Relaxed structures from a DFT study of these cases:
- the etch step (*Si)2(*SiF)SiF + Br(g) → (*Si)2SiBrF + *SiF• (Br• breaking the Si-Si dimer bond) on Si(100)-(2×1), with one F on each dimer atom
- the etch step Br(g) → Br (on its neighbour Si), with the surface's Si-Si parted (the first reaction of Br• near the Si-Si dimer bond of (*Si)2(*SiF)SiF) on Si(100)-(2×1), with one F on each dimer atom

They can include metastable forms and reference structures, such as a clean host or a free molecule. Learned potentials proposed many of the starting structures, and made any amorphous part.

A slab (BrF8H16Si56), relaxed in r2SCAN+rVV10 with the first 32 atoms held:
81
Lattice="10.8715 0 0 0 10.8715 0 0 0 25" pbc="T T F"
H 0.806 0.806 6.004
H 6.24 0.804 6
H 1.912 1.912 6.004
H 7.35 1.914 6
H 3.523 3.523 6.004
H 8.957 3.522 6
H 4.63 4.63 6.004
H 10.068 4.632 6
H 0.804 6.24 6
H 6.241 6.241 6.004
H 1.914 7.35 6
H 7.348 7.348 6.004
H 3.522 8.957 6
H 8.959 8.959 6.004
H 4.632 10.068 6
H 10.066 10.066 6.004
Si 0 0 6.927
Si 5.436 0 6.927
Si 2.718 2.718 6.927
Si 8.154 2.718 6.927
Si 0 5.436 6.927
Si 5.436 5.436 6.927
Si 2.718 8.154 6.927
Si 8.154 8.154 6.927
Si 4.077 1.359 8.286
Si 9.513 1.359 8.286
Si 1.359 4.077 8.286
Si 6.795 4.077 8.286
Si 4.077 6.795 8.286
Si 9.513 6.795 8.286
Si 1.359 9.513 8.286
Si 6.795 9.513 8.286
Si 8.129 0.022 9.644
Si 5.447 2.703 9.649
Si 10.852 2.74 9.647
Si 2.699 5.446 9.647
Si 8.18 5.417 9.639
Si 0.025 8.119 9.642
Si 5.416 8.18 9.645
Si 2.739 10.862 9.64
Si 1.369 1.371 10.932
Si 6.804 6.799 10.917
Si 9.509 9.503 10.909
Si 4.061 4.067 10.952
Si 6.788 1.36 11.073
Si 9.51 4.076 11.074
Si 1.355 6.77 11.079
Si 4.079 9.532 11.067
Si 5.453 5.434 12.234
Si 0.002 10.869 12.223
Si 2.695 2.721 12.312
Si 8.156 8.159 12.254
Si 2.717 8.157 12.433
Si 5.423 0.026 12.488
Si 8.16 2.716 12.475
Si 10.865 5.412 12.502
Si 9.61 1.299 13.674
Si 6.724 4.129 13.729
Si 4.164 6.768 13.665
Si 9.44 6.847 13.734
Si 1.275 9.546 13.686
Si 6.874 9.487 13.718
Si 3.995 1.426 13.791
Si 1.399 4.003 13.817
Si 3.246 5.021 14.941
Si 7.633 5.938 14.936
Si 5.948 7.67 14.923
Si 10.362 8.652 14.928
Si 8.701 10.406 14.932
Si 2.221 0.38 14.978
Si 4.917 3.258 14.983
Si 0.811 2.293 15.407
F 10.301 2.389 16.229
F 2.735 10.599 16.347
F 8.025 5.557 16.44
F 2.896 5.676 16.359
F 5.527 8.055 16.417
F 10.78 8.272 16.426
F 8.276 10.785 16.425
F 5.42 2.894 16.456
Br 2.163 2.807 17.189

A slab (BrF8H16Si56, net moment 1 μB), relaxed in r2SCAN+rVV10 with the first 32 atoms held:
81
Lattice="10.8715 0 0 0 10.8715 0 0 0 25" pbc="T T F"
H 0.806 0.806 6.004
H 6.24 0.804 6
H 1.912 1.912 6.004
H 7.35 1.914 6
H 3.523 3.523 6.004
H 8.957 3.522 6
H 4.63 4.63 6.004
H 10.068 4.632 6
H 0.804 6.24 6
H 6.241 6.241 6.004
H 1.914 7.35 6
H 7.348 7.348 6.004
H 3.522 8.957 6
H 8.959 8.959 6.004
H 4.632 10.068 6
H 10.066 10.066 6.004
Si 0 0 6.927
Si 5.436 0 6.927
Si 2.718 2.718 6.927
Si 8.154 2.718 6.927
Si 0 5.436 6.927
Si 5.436 5.436 6.927
Si 2.718 8.154 6.927
Si 8.154 8.154 6.927
Si 4.077 1.359 8.286
Si 9.513 1.359 8.286
Si 1.359 4.077 8.286
Si 6.795 4.077 8.286
Si 4.077 6.795 8.286
Si 9.513 6.795 8.286
Si 1.359 9.513 8.286
Si 6.795 9.513 8.286
Si 8.135 0.018 9.641
Si 5.437 2.703 9.639
Si 10.855 2.741 9.645
Si 2.697 5.45 9.649
Si 8.184 5.418 9.64
Si 0.025 8.114 9.646
Si 5.416 8.18 9.643
Si 2.738 10.862 9.64
Si 1.376 1.38 10.935
Si 6.811 6.805 10.916
Si 9.52 9.505 10.915
Si 6.777 1.359 11.048
Si 4.062 4.071 10.951
Si 9.52 4.081 11.075
Si 1.353 6.765 11.092
Si 4.075 9.528 11.066
Si 0.013 0.007 12.223
Si 5.454 5.444 12.227
Si 2.707 2.723 12.317
Si 8.163 8.161 12.258
Si 8.126 2.733 12.426
Si 2.709 8.165 12.441
Si 5.437 0.014 12.468
Si 0.001 5.399 12.526
Si 9.491 1.244 13.595
Si 6.738 4.148 13.715
Si 4.164 6.772 13.663
Si 9.455 6.858 13.742
Si 6.858 9.468 13.725
Si 1.283 9.574 13.704
Si 4.039 1.429 13.767
Si 1.428 3.996 13.851
Si 3.268 5.024 14.926
Si 7.642 5.95 14.93
Si 5.936 7.665 14.917
Si 10.36 8.676 14.933
Si 8.656 10.393 14.927
Si 2.306 0.383 14.984
Si 4.947 3.264 14.96
Si 1.004 2.327 15.524
F 10.382 2.231 16.106
F 2.851 10.597 16.341
F 5.42 2.892 16.443
F 2.932 5.646 16.365
F 8.021 5.556 16.435
F 5.522 8.044 16.416
F 10.766 8.302 16.436
F 8.264 10.812 16.419
Br 2.15 2.844 17.371

A slab (BrF8H16Si56, net moment 1 μB), relaxed in r2SCAN+rVV10 with the first 32 atoms held:
81
Lattice="10.8715 0 0 0 10.8715 0 0 0 25" pbc="T T F"
H 0.806 0.806 6.004
H 6.24 0.804 6
H 1.912 1.912 6.004
H 7.35 1.914 6
H 3.523 3.523 6.004
H 8.957 3.522 6
H 4.63 4.63 6.004
H 10.068 4.632 6
H 0.804 6.24 6
H 6.241 6.241 6.004
H 1.914 7.35 6
H 7.348 7.348 6.004
H 3.522 8.957 6
H 8.959 8.959 6.004
H 4.632 10.068 6
H 10.066 10.066 6.004
Si 0 0 6.927
Si 5.436 0 6.927
Si 2.718 2.718 6.927
Si 8.154 2.718 6.927
Si 0 5.436 6.927
Si 5.436 5.436 6.927
Si 2.718 8.154 6.927
Si 8.154 8.154 6.927
Si 4.077 1.359 8.286
Si 9.513 1.359 8.286
Si 1.359 4.077 8.286
Si 6.795 4.077 8.286
Si 4.077 6.795 8.286
Si 9.513 6.795 8.286
Si 1.359 9.513 8.286
Si 6.795 9.513 8.286
Si 8.134 0.02 9.643
Si 5.457 2.697 9.643
Si 10.852 2.738 9.644
Si 8.173 5.416 9.643
Si 2.699 5.455 9.642
Si 0.02 8.134 9.643
Si 5.416 8.174 9.643
Si 2.737 10.852 9.643
Si 1.359 1.358 10.931
Si 4.078 4.076 10.93
Si 6.796 6.795 10.931
Si 9.512 9.514 10.931
Si 6.795 1.358 11.07
Si 9.511 4.076 11.068
Si 1.359 6.795 11.067
Si 4.078 9.515 11.069
Si -0.001 0 12.258
Si 2.721 2.717 12.258
Si 5.438 5.433 12.257
Si 8.154 8.154 12.258
Si 5.437 0.001 12.464
Si 8.153 2.717 12.463
Si -0.001 5.435 12.458
Si 2.719 8.154 12.457
Si 9.57 1.302 13.731
Si 4.022 1.415 13.732
Si 1.411 4.019 13.723
Si 6.739 4.133 13.732
Si 4.136 6.743 13.721
Si 9.459 6.85 13.725
Si 6.852 9.457 13.732
Si 1.304 9.567 13.725
Si 2.217 0.498 14.932
Si 0.505 2.214 14.935
Si 4.929 3.225 14.939
Si 3.214 4.941 14.919
Si 7.655 5.938 14.931
Si 5.939 7.65 14.934
Si 10.374 8.653 14.932
Si 8.66 10.366 14.935
F 2.608 0.092 16.431
F 0.117 2.612 16.436
F 5.318 2.836 16.441
F 2.797 5.361 16.413
F 8.058 5.548 16.43
F 5.54 8.037 16.436
F 10.77 8.259 16.432
F 8.269 10.757 16.438
Br 2.97 5.148 19.339

A slab (BrF8H16Si56), relaxed in r2SCAN+rVV10 with the first 32 atoms held:
81
Lattice="10.8715 0 0 0 10.8715 0 0 0 25" pbc="T T F"
H 0.806 0.806 6.004
H 6.24 0.804 6
H 1.912 1.912 6.004
H 7.35 1.914 6
H 3.523 3.523 6.004
H 8.957 3.522 6
H 4.63 4.63 6.004
H 10.068 4.632 6
H 0.804 6.24 6
H 6.241 6.241 6.004
H 1.914 7.35 6
H 7.348 7.348 6.004
H 3.522 8.957 6
H 8.959 8.959 6.004
H 4.632 10.068 6
H 10.066 10.066 6.004
Si 0 0 6.927
Si 5.436 0 6.927
Si 2.718 2.718 6.927
Si 8.154 2.718 6.927
Si 0 5.436 6.927
Si 5.436 5.436 6.927
Si 2.718 8.154 6.927
Si 8.154 8.154 6.927
Si 4.077 1.359 8.286
Si 9.513 1.359 8.286
Si 1.359 4.077 8.286
Si 6.795 4.077 8.286
Si 4.077 6.795 8.286
Si 9.513 6.795 8.286
Si 1.359 9.513 8.286
Si 6.795 9.513 8.286
Si 8.139 0.015 9.643
Si 5.459 2.695 9.637
Si 10.866 2.73 9.638
Si 8.159 5.424 9.638
Si 2.695 5.459 9.637
Si 0.015 8.139 9.643
Si 5.424 8.159 9.638
Si 2.73 10.866 9.638
Si 4.077 4.077 10.914
Si 9.513 9.512 10.945
Si 1.369 1.369 10.958
Si 9.512 4.077 11.029
Si 6.785 6.785 10.958
Si 4.077 9.513 11.029
Si 6.797 1.357 11.063
Si 1.357 6.796 11.063
Si 0.005 0.005 12.26
Si 2.74 2.74 12.256
Si 5.414 5.413 12.256
Si 8.149 8.149 12.26
Si 8.182 2.711 12.423
Si 10.843 5.442 12.423
Si 2.712 8.182 12.423
Si 5.442 10.843 12.423
Si 3.979 1.343 13.678
Si 9.568 1.298 13.724
Si 1.343 3.979 13.678
Si 6.81 4.174 13.678
Si 4.175 6.811 13.678
Si 9.457 6.855 13.724
Si 6.855 9.456 13.724
Si 1.299 9.568 13.724
Si 5.435 2.718 14.843
Si 2.717 5.437 14.841
Si 2.19 0.491 14.926
Si 0.491 2.189 14.926
Si 7.663 5.964 14.926
Si 5.965 7.662 14.926
Si 10.365 8.659 14.912
Si 8.66 10.365 14.912
F 6.222 1.931 15.984
F 1.931 6.222 15.984
Br 4.077 4.077 16.333
F 2.637 0.118 16.422
F 0.119 2.636 16.422
F 8.035 5.517 16.422
F 5.518 8.035 16.422
F 10.728 8.297 16.43
F 8.298 10.727 16.43

A slab (BrF8H16Si56, net moment 1 μB), relaxed in r2SCAN+rVV10 with the first 32 atoms held:
81
Lattice="10.8715 0 0 0 10.8715 0 0 0 25" pbc="T T F"
H 0.806 0.806 6.004
H 6.24 0.804 6
H 1.912 1.912 6.004
H 7.35 1.914 6
H 3.523 3.523 6.004
H 8.957 3.522 6
H 4.63 4.63 6.004
H 10.068 4.632 6
H 0.804 6.24 6
H 6.241 6.241 6.004
H 1.914 7.35 6
H 7.348 7.348 6.004
H 3.522 8.957 6
H 8.959 8.959 6.004
H 4.632 10.068 6
H 10.066 10.066 6.004
Si 0 0 6.927
Si 5.436 0 6.927
Si 2.718 2.718 6.927
Si 8.154 2.718 6.927
Si 0 5.436 6.927
Si 5.436 5.436 6.927
Si 2.718 8.154 6.927
Si 8.154 8.154 6.927
Si 4.077 1.359 8.286
Si 9.513 1.359 8.286
Si 1.359 4.077 8.286
Si 6.795 4.077 8.286
Si 4.077 6.795 8.286
Si 9.513 6.795 8.286
Si 1.359 9.513 8.286
Si 6.795 9.513 8.286
Si 8.115 0.025 9.645
Si 5.45 2.697 9.649
Si 10.862 2.739 9.64
Si 2.704 5.438 9.64
Si 8.179 5.415 9.643
Si 0.019 8.133 9.641
Si 5.418 8.183 9.639
Si 2.741 10.854 9.645
Si 1.38 1.376 10.934
Si 6.804 6.811 10.916
Si 9.505 9.518 10.914
Si 4.072 4.063 10.951
Si 6.766 1.353 11.091
Si 9.528 4.075 11.066
Si 1.36 6.777 11.05
Si 4.081 9.52 11.074
Si 0.006 0.013 12.221
Si 5.444 5.454 12.228
Si 2.723 2.708 12.316
Si 8.16 8.162 12.257
Si 8.164 2.71 12.44
Si 2.733 8.124 12.427
Si 5.401 0 12.522
Si 0.015 5.434 12.47
Si 1.241 9.489 13.594
Si 9.571 1.281 13.701
Si 6.772 4.164 13.665
Si 4.146 6.735 13.718
Si 9.468 6.858 13.724
Si 6.856 9.453 13.741
Si 3.999 1.429 13.843
Si 1.428 4.034 13.771
Si 5.025 3.265 14.926
Si 7.664 5.937 14.918
Si 5.948 7.641 14.931
Si 10.389 8.657 14.928
Si 8.671 10.36 14.931
Si 0.384 2.292 14.982
Si 3.263 4.943 14.963
Si 2.331 0.988 15.508
F 2.255 10.362 16.087
F 10.602 2.826 16.345
F 5.647 2.924 16.364
F 2.893 5.418 16.445
F 8.046 5.524 16.416
F 5.556 8.023 16.436
F 10.809 8.268 16.421
F 8.298 10.769 16.434
Br 2.841 2.136 17.359

A slab (BrF8H16Si56, net moment 1 μB), relaxed in r2SCAN+rVV10 with the first 32 atoms held:
81
Lattice="10.8715 0 0 0 10.8715 0 0 0 25" pbc="T T F"
H 0.806 0.806 6.004
H 6.24 0.804 6
H 1.912 1.912 6.004
H 7.35 1.914 6
H 3.523 3.523 6.004
H 8.957 3.522 6
H 4.63 4.63 6.004
H 10.068 4.632 6
H 0.804 6.24 6
H 6.241 6.241 6.004
H 1.914 7.35 6
H 7.348 7.348 6.004
H 3.522 8.957 6
H 8.959 8.959 6.004
H 4.632 10.068 6
H 10.066 10.066 6.004
Si 0 0 6.927
Si 5.436 0 6.927
Si 2.718 2.718 6.927
Si 8.154 2.718 6.927
Si 0 5.436 6.927
Si 5.436 5.436 6.927
Si 2.718 8.154 6.927
Si 8.154 8.154 6.927
Si 4.077 1.359 8.286
Si 9.513 1.359 8.286
Si 1.359 4.077 8.286
Si 6.795 4.077 8.286
Si 4.077 6.795 8.286
Si 9.513 6.795 8.286
Si 1.359 9.513 8.286
Si 6.795 9.513 8.286
Si 8.124 0.018 9.639
Si 5.453 2.695 9.645
Si 10.869 2.731 9.64
Si 2.697 5.445 9.641
Si 8.173 5.417 9.641
Si 0.02 8.128 9.643
Si 5.41 8.193 9.646
Si 2.738 10.858 9.649
Si 4.06 4.056 10.934
Si 6.789 6.803 10.915
Si 9.497 9.504 10.915
Si 1.374 1.364 10.951
Si 9.531 4.077 11.049
Si 6.787 1.355 11.074
Si 1.361 6.78 11.066
Si 4.082 9.542 11.092
Si 5.421 5.431 12.223
Si 10.854 10.864 12.228
Si 2.729 2.713 12.317
Si 8.145 8.148 12.258
Si 8.184 2.702 12.426
Si 2.726 8.143 12.441
Si 5.435 0.036 12.524
Si 0.001 5.422 12.469
Si 6.824 4.199 13.59
Si 9.572 1.288 13.718
Si 4.153 6.735 13.704
Si 9.451 6.842 13.723
Si 1.272 9.536 13.664
Si 6.854 9.451 13.741
Si 4.006 1.438 13.847
Si 1.399 4.007 13.768
Si 2.169 0.411 14.927
Si 7.652 5.921 14.928
Si 5.947 7.636 14.932
Si 10.371 8.644 14.918
Si 8.666 10.359 14.931
Si 0.491 2.173 14.962
Si 3.136 5.053 14.983
Si 4.435 3.105 15.519
F 5.931 3.195 16.095
F 2.596 5.707 16.343
F 0.018 2.545 16.445
F 8.045 5.5 16.42
F 5.541 8.008 16.436
F 10.784 8.263 16.417
F 2.507 10.662 16.365
F 8.285 10.752 16.436
Br 3.293 2.594 17.37

A slab (BrF8H16Si56), relaxed in r2SCAN+rVV10 with the first 32 atoms held:
81
Lattice="10.8715 0 0 0 10.8715 0 0 0 25" pbc="T T F"
H 0.806 0.806 6.004
H 6.24 0.804 6
H 1.912 1.912 6.004
H 7.35 1.914 6
H 3.523 3.523 6.004
H 8.957 3.522 6
H 4.63 4.63 6.004
H 10.068 4.632 6
H 0.804 6.24 6
H 6.241 6.241 6.004
H 1.914 7.35 6
H 7.348 7.348 6.004
H 3.522 8.957 6
H 8.959 8.959 6.004
H 4.632 10.068 6
H 10.066 10.066 6.004
Si 0 0 6.927
Si 5.436 0 6.927
Si 2.718 2.718 6.927
Si 8.154 2.718 6.927
Si 0 5.436 6.927
Si 5.436 5.436 6.927
Si 2.718 8.154 6.927
Si 8.154 8.154 6.927
Si 4.077 1.359 8.286
Si 9.513 1.359 8.286
Si 1.359 4.077 8.286
Si 6.795 4.077 8.286
Si 4.077 6.795 8.286
Si 9.513 6.795 8.286
Si 1.359 9.513 8.286
Si 6.795 9.513 8.286
Si 8.132 0.025 9.644
Si 5.451 2.707 9.649
Si 10.845 2.738 9.645
Si 8.163 5.415 9.64
Si 2.707 5.454 9.647
Si 0.035 8.128 9.643
Si 5.414 8.173 9.647
Si 2.737 10.845 9.639
Si 1.355 1.35 10.917
Si 6.783 6.785 10.932
Si 9.522 9.516 10.909
Si 4.087 4.093 10.952
Si 6.794 1.366 11.073
Si 9.493 4.074 11.067
Si 1.384 6.798 11.079
Si 4.077 9.516 11.074
Si 2.719 2.7 12.234
Si 8.156 8.152 12.223
Si 5.432 5.459 12.312
Si 10.866 10.869 12.254
Si 10.868 5.437 12.434
Si 8.127 2.73 12.487
Si 2.742 8.16 12.502
Si 5.437 10.866 12.474
Si 9.539 1.28 13.718
Si 4.024 1.43 13.73
Si 1.385 3.99 13.665
Si 9.479 6.879 13.686
Si 6.856 9.417 13.673
Si 1.306 9.585 13.734
Si 6.728 4.158 13.79
Si 4.151 6.754 13.817
Si 2.215 0.52 14.936
Si 0.483 2.205 14.924
Si 3.132 4.908 14.941
Si 10.373 8.664 14.928
Si 8.62 10.325 14.932
Si 4.896 3.236 14.982
Si 7.774 5.931 14.979
Si 5.86 7.34 15.41
F 5.768 8.723 16.229
F 8.426 5.416 16.347
F 2.597 0.128 16.44
F 0.099 2.627 16.417
F 2.478 5.257 16.359
F 10.753 8.245 16.426
F 8.24 10.749 16.425
F 5.26 2.734 16.456
Br 5.346 5.99 17.192

A slab (BrF8H16Si56, net moment 1 μB), relaxed in r2SCAN+rVV10 with the first 32 atoms held:
81
Lattice="10.8715 0 0 0 10.8715 0 0 0 25" pbc="T T F"
H 0.806 0.806 6.004
H 6.24 0.804 6
H 1.912 1.912 6.004
H 7.35 1.914 6
H 3.523 3.523 6.004
H 8.957 3.522 6
H 4.63 4.63 6.004
H 10.068 4.632 6
H 0.804 6.24 6
H 6.241 6.241 6.004
H 1.914 7.35 6
H 7.348 7.348 6.004
H 3.522 8.957 6
H 8.959 8.959 6.004
H 4.632 10.068 6
H 10.066 10.066 6.004
Si 0 0 6.927
Si 5.436 0 6.927
Si 2.718 2.718 6.927
Si 8.154 2.718 6.927
Si 0 5.436 6.927
Si 5.436 5.436 6.927
Si 2.718 8.154 6.927
Si 8.154 8.154 6.927
Si 4.077 1.359 8.286
Si 9.513 1.359 8.286
Si 1.359 4.077 8.286
Si 6.795 4.077 8.286
Si 4.077 6.795 8.286
Si 9.513 6.795 8.286
Si 1.359 9.513 8.286
Si 6.795 9.513 8.286
Si 8.135 0.019 9.641
Si 5.45 2.716 9.64
Si 10.846 2.738 9.643
Si 8.163 5.415 9.641
Si 2.704 5.456 9.649
Si 0.04 8.129 9.646
Si 5.413 8.17 9.645
Si 2.736 10.841 9.639
Si 1.349 1.342 10.916
Si 6.773 6.778 10.935
Si 9.52 9.505 10.915
Si 6.794 1.377 11.048
Si 4.082 4.091 10.951
Si 9.497 4.079 11.066
Si 1.388 6.8 11.093
Si 4.073 9.505 11.075
Si 2.709 2.7 12.228
Si 8.147 8.139 12.223
Si 5.431 5.447 12.317
Si 10.865 10.862 12.257
Si 5.42 0.03 12.425
Si 10.86 5.444 12.442
Si 8.139 2.717 12.468
Si 2.755 8.153 12.525
Si 6.914 9.541 13.592
Si 9.559 1.297 13.724
Si 4.005 1.417 13.716
Si 1.382 3.99 13.664
Si 9.451 6.87 13.705
Si 1.296 9.571 13.741
Si 6.725 4.115 13.767
Si 4.157 6.724 13.849
Si 2.204 0.511 14.93
Si 0.49 2.217 14.917
Si 3.129 4.886 14.926
Si 10.351 8.665 14.932
Si 8.636 10.37 14.927
Si 4.89 3.207 14.96
Si 7.77 5.85 14.985
Si 5.825 7.149 15.523
F 5.918 8.644 16.102
F 8.427 5.306 16.342
F 2.598 0.131 16.435
F 0.109 2.63 16.416
F 5.263 2.733 16.443
F 2.508 5.223 16.364
F 10.726 8.259 16.435
F 8.216 10.762 16.419
Br 5.311 6.004 17.372

A slab (BrF8H16Si56), relaxed in r2SCAN+rVV10 with the first 32 atoms held:
81
Lattice="10.8715 0 0 0 10.8715 0 0 0 25" pbc="T T F"
H 0.806 0.806 6.004
H 6.24 0.804 6
H 1.912 1.912 6.004
H 7.35 1.914 6
H 3.523 3.523 6.004
H 8.957 3.522 6
H 4.63 4.63 6.004
H 10.068 4.632 6
H 0.804 6.24 6
H 6.241 6.241 6.004
H 1.914 7.35 6
H 7.348 7.348 6.004
H 3.522 8.957 6
H 8.959 8.959 6.004
H 4.632 10.068 6
H 10.066 10.066 6.004
Si 0 0 6.927
Si 5.436 0 6.927
Si 2.718 2.718 6.927
Si 8.154 2.718 6.927
Si 0 5.436 6.927
Si 5.436 5.436 6.927
Si 2.718 8.154 6.927
Si 8.154 8.154 6.927
Si 4.077 1.359 8.286
Si 9.513 1.359 8.286
Si 1.359 4.077 8.286
Si 6.795 4.077 8.286
Si 4.077 6.795 8.286
Si 9.513 6.795 8.286
Si 1.359 9.513 8.286
Si 6.795 9.513 8.286
Si 8.134 0.027 9.645
Si 5.457 2.708 9.64
Si 10.847 2.74 9.644
Si 8.165 5.42 9.649
Si 2.698 5.457 9.647
Si 0.027 8.135 9.639
Si 5.417 8.164 9.647
Si 2.743 10.837 9.642
Si 1.356 1.349 10.909
Si 4.086 4.089 10.932
Si 9.522 9.517 10.917
Si 6.779 6.785 10.952
Si 6.797 1.379 11.067
Si 9.506 4.079 11.074
Si 1.356 6.794 11.074
Si 4.073 9.488 11.079
Si 2.72 2.715 12.223
Si 8.171 8.152 12.233
Si 0.002 0.006 12.254
Si 5.412 5.44 12.312
Si 5.435 0.004 12.434
Si 8.141 2.744 12.49
Si 0.007 5.434 12.475
Si 2.711 8.13 12.502
Si 9.591 1.333 13.719
Si 3.993 1.393 13.686
Si 1.457 4.017 13.674
Si 9.441 6.847 13.729
Si 6.883 9.487 13.664
Si 1.286 9.565 13.735
Si 6.712 4.144 13.791
Si 4.116 6.722 13.817
Si 2.209 0.498 14.929
Si 0.548 2.251 14.932
Si 5.964 7.74 14.941
Si 10.352 8.655 14.937
Si 8.668 10.387 14.926
Si 4.939 3.099 14.98
Si 7.635 5.976 14.982
Si 3.53 5.015 15.411
F 2.15 5.116 16.234
F 5.453 2.446 16.348
F 2.628 0.12 16.427
F 0.123 2.63 16.425
F 10.746 8.268 16.439
F 5.614 8.394 16.359
F 8.245 10.772 16.419
F 8.138 5.612 16.456
Br 4.888 5.523 17.189

A slab (BrF8H16Si56, net moment 1 μB), relaxed in r2SCAN+rVV10 with the first 32 atoms held:
81
Lattice="10.8715 0 0 0 10.8715 0 0 0 25" pbc="T T F"
H 0.806 0.806 6.004
H 6.24 0.804 6
H 1.912 1.912 6.004
H 7.35 1.914 6
H 3.523 3.523 6.004
H 8.957 3.522 6
H 4.63 4.63 6.004
H 10.068 4.632 6
H 0.804 6.24 6
H 6.241 6.241 6.004
H 1.914 7.35 6
H 7.348 7.348 6.004
H 3.522 8.957 6
H 8.959 8.959 6.004
H 4.632 10.068 6
H 10.066 10.066 6.004
Si 0 0 6.927
Si 5.436 0 6.927
Si 2.718 2.718 6.927
Si 8.154 2.718 6.927
Si 0 5.436 6.927
Si 5.436 5.436 6.927
Si 2.718 8.154 6.927
Si 8.154 8.154 6.927
Si 4.077 1.359 8.286
Si 9.513 1.359 8.286
Si 1.359 4.077 8.286
Si 6.795 4.077 8.286
Si 4.077 6.795 8.286
Si 9.513 6.795 8.286
Si 1.359 9.513 8.286
Si 6.795 9.513 8.286
Si 8.133 0.026 9.643
Si 5.456 2.708 9.64
Si 10.852 2.737 9.641
Si 8.156 5.422 9.64
Si 2.701 5.459 9.645
Si 0.03 8.135 9.639
Si 5.415 8.168 9.649
Si 2.743 10.832 9.645
Si 1.366 1.351 10.915
Si 4.094 4.098 10.934
Si 9.529 9.522 10.916
Si 9.495 4.078 11.049
Si 6.781 6.79 10.951
Si 6.793 1.374 11.066
Si 1.367 6.799 11.075
Si 4.071 9.484 11.092
Si 2.731 2.725 12.222
Si 8.172 8.162 12.228
Si 0.01 0.006 12.257
Si 5.426 5.441 12.316
Si 5.427 0.012 12.441
Si 10.842 5.451 12.426
Si 8.154 2.733 12.468
Si 2.719 8.118 12.524
Si 1.332 3.958 13.592
Si 9.575 1.313 13.723
Si 4 1.42 13.703
Si 9.454 6.865 13.717
Si 6.882 9.49 13.664
Si 1.3 9.575 13.741
Si 6.755 4.146 13.769
Si 4.148 6.716 13.846
Si 2.206 0.52 14.931
Si 0.502 2.235 14.927
Si 5.985 7.743 14.925
Si 10.36 8.667 14.93
Si 8.654 10.382 14.916
Si 5.016 3.103 14.984
Si 7.663 5.982 14.961
Si 3.715 5.05 15.515
F 2.216 4.964 16.089
F 5.555 2.449 16.344
F 2.613 0.147 16.435
F 0.11 2.657 16.419
F 8.136 5.611 16.444
F 10.74 8.274 16.435
F 5.645 8.364 16.364
F 8.242 10.763 16.416
Br 4.854 5.561 17.369

A slab (BrF8H16Si56), relaxed in r2SCAN+rVV10 with the first 32 atoms held:
81
Lattice="10.8715 0 0 0 10.8715 0 0 0 27.5" pbc="T T F"
H 0.806 0.806 6.004
H 6.24 0.804 6
H 1.912 1.912 6.004
H 7.35 1.914 6
H 3.523 3.523 6.004
H 8.957 3.522 6
H 4.63 4.63 6.004
H 10.068 4.632 6
H 0.804 6.24 6
H 6.241 6.241 6.004
H 1.914 7.35 6
H 7.348 7.348 6.004
H 3.522 8.957 6
H 8.959 8.959 6.004
H 4.632 10.068 6
H 10.066 10.066 6.004
Si 0 0 6.927
Si 5.436 0 6.927
Si 2.718 2.718 6.927
Si 8.154 2.718 6.927
Si 0 5.436 6.927
Si 5.436 5.436 6.927
Si 2.718 8.154 6.927
Si 8.154 8.154 6.927
Si 4.077 1.359 8.286
Si 9.513 1.359 8.286
Si 1.359 4.077 8.286
Si 6.795 4.077 8.286
Si 4.077 6.795 8.286
Si 9.513 6.795 8.286
Si 1.359 9.513 8.286
Si 6.795 9.513 8.286
Si 8.129 0.022 9.644
Si 5.447 2.703 9.649
Si 10.852 2.74 9.647
Si 2.699 5.446 9.647
Si 8.18 5.417 9.639
Si 0.025 8.119 9.642
Si 5.416 8.18 9.645
Si 2.739 10.862 9.64
Si 1.369 1.371 10.932
Si 6.804 6.799 10.917
Si 9.509 9.503 10.909
Si 4.061 4.067 10.952
Si 6.788 1.36 11.073
Si 9.51 4.076 11.074
Si 1.355 6.77 11.079
Si 4.079 9.532 11.067
Si 5.453 5.434 12.234
Si 0.002 10.869 12.223
Si 2.695 2.721 12.312
Si 8.156 8.159 12.254
Si 2.717 8.157 12.433
Si 5.423 0.026 12.488
Si 8.16 2.716 12.475
Si 10.865 5.412 12.502
Si 9.61 1.299 13.674
Si 6.724 4.129 13.729
Si 4.164 6.768 13.665
Si 9.44 6.847 13.734
Si 1.275 9.546 13.686
Si 6.874 9.487 13.718
Si 3.995 1.426 13.791
Si 1.399 4.003 13.817
Si 3.245 5.021 14.941
Si 7.633 5.938 14.936
Si 5.948 7.67 14.923
Si 10.362 8.652 14.928
Si 8.701 10.406 14.932
Si 2.221 0.38 14.978
Si 4.917 3.258 14.983
Si 0.81 2.293 15.407
F 10.301 2.389 16.229
F 2.735 10.599 16.347
F 8.025 5.557 16.44
F 2.896 5.675 16.359
F 5.527 8.055 16.417
F 10.78 8.272 16.426
F 8.276 10.785 16.425
F 5.42 2.894 16.456
Br 2.162 2.807 17.189
